Calculations on H-type La2Si2O7 (P-1) with hybrid DFT (HSE06) yield a calculated direct gap E<sub>g</sub>^dir of 6.86 eV and a calculated SOC-corrected band gap of 6.84 eV.
Calculations on Bi25 O40 Ru1 (R3) with hybrid DFT (HSE06) yield a calculated direct gap E<sub>g</sub>^dir of 2.92 eV and a calculated SOC-corrected band gap of 2.37 eV.
Calculations on F8 La2 Sn1 (R-3m) with hybrid DFT (HSE06) yield a calculated direct gap E<sub>g</sub>^dir of 5.01 eV.
Calculations on S15 Se1 Sr1 Zn15 (Pc) with r2SCANh yield a calculated direct gap E<sub>g</sub>^dir of 3.16 eV and an energy relative to competing phases of 31 meV atom⁻¹.
With hybrid DFT (HSE06), we obtain for Ca3 Gd10 S24 Zr3 (P2/m) a calculated direct gap E<sub>g</sub>^dir of 0.94 eV.
Calculations on YSiTe3 (P-31m) with HSE06+D3 yield a calculated direct gap E<sub>g</sub>^dir of 1.57 eV, a calculated SOC-corrected band gap of 0.87 eV, a calculated density of 5.40 g/cm^3 and an energy relative to competing phases of 14 meV atom⁻¹.
With r2SCANh, we obtain for KZn5V5O17(SO4) (P1) a calculated direct gap E<sub>g</sub>^dir of 3.86 eV, a calculated density of 3.95 g/cm^3 and an energy relative to competing phases of 58 meV atom⁻¹.
With hybrid DFT (HSE06), we obtain for trirutile Cr<sub>2</sub>WO<sub>6</sub> a calculated direct gap E<sub>g</sub>^dir of 3.08 eV and a calculated SOC-corrected band gap of 2.82 eV.
Calculations on Be1 O5 Sr2 Ti1 (Imma) with hybrid DFT (HSE06) yield a calculated direct gap E<sub>g</sub>^dir of 3.26 eV.
With hybrid DFT (HSE06), we obtain for Au2 F8 Sr1 (P4/nnc) a calculated direct gap E<sub>g</sub>^dir of 4.40 eV.
With HSE06+D3, we obtain for Cs2 Ge1 Mg1 Se4 (P4<sub>2</sub>/nnm) a calculated direct gap E<sub>g</sub>^dir of 1.89 eV, a calculated SOC-corrected band gap of 1.65 eV, a calculated density of 4.80 g/cm^3 and an energy relative to competing phases of 73 meV atom⁻¹.
With hybrid DFT (HSE06), we obtain for As1 Ge1 O6 Tl1 (P321) a calculated direct gap E<sub>g</sub>^dir of 2.36 eV and a calculated SOC-corrected band gap of 2.32 eV.
With DFT (r2SCAN), we obtain for RhHfF7 (P21/c) a calculated direct gap E<sub>g</sub>^dir of 2.29 eV.
With hybrid DFT (HSE06), we obtain for Ag2 Pb1 S4 Zn1 (I-4) a calculated direct gap E<sub>g</sub>^dir of 0.65 eV and a calculated SOC-corrected band gap of 0.67 eV.
Calculations on Cs2Ag3Cu3Ge8Si6S24 (P2) with hybrid DFT (HSE06) yield a calculated direct gap E<sub>g</sub>^dir of 3.07 eV and a calculated SOC-corrected band gap of 3.06 eV.
Calculations on HfAs2O7 (Pa-3) with hybrid DFT (HSE06) yield a calculated direct gap E<sub>g</sub>^dir of 6.02 eV and a calculated SOC-corrected band gap of 5.98 eV.
With hybrid DFT (HSE06), we obtain for Cl6 K4 Mg1 (R-3c) a calculated direct gap E<sub>g</sub>^dir of 6.53 eV.
Calculations on Au1 La15 O24 (I4/m) with HSEsol yield a calculated direct gap E<sub>g</sub>^dir of 3.88 eV, a calculated SOC-corrected band gap of 3.93 eV, a calculated density of 6.70 g/cm^3 and an energy relative to competing phases of 23 meV atom⁻¹.
Calculations on ZrMo2O8 (C2) with hybrid DFT (HSE06) yield a calculated direct gap E<sub>g</sub>^dir of 3.80 eV.
With DFT (r2SCAN), we obtain for Cs3 Ni2 S1 Te3 Tl1 (P2<sub>1</sub>) a calculated direct gap E<sub>g</sub>^dir of 0.83 eV and a calculated SOC-corrected band gap of 0.71 eV.
With hybrid DFT (HSE06), we obtain for Cu3 O19 Ta7 (P6<sub>3</sub>/m) a calculated direct gap E<sub>g</sub>^dir of 2.63 eV and a calculated SOC-corrected band gap of 2.43 eV.
Calculations on Ga1 O3 Sb1 (Pnma) with HSE06+D3 yield a calculated direct gap E<sub>g</sub>^dir of 2.96 eV, a calculated SOC-corrected band gap of 2.79 eV, a calculated density of 6.63 g/cm^3 and an energy relative to competing phases of 124 meV atom⁻¹.
With hybrid DFT (HSE06), we obtain for marcasite-type iron diselenide (Pnnm) a calculated direct gap E<sub>g</sub>^dir of 2.18 eV.
With hybrid DFT (HSE06), we obtain for Ca1 F3 O3 Rb2 Sb1 (R3m) a calculated direct gap E<sub>g</sub>^dir of 4.58 eV and a calculated SOC-corrected band gap of 4.58 eV.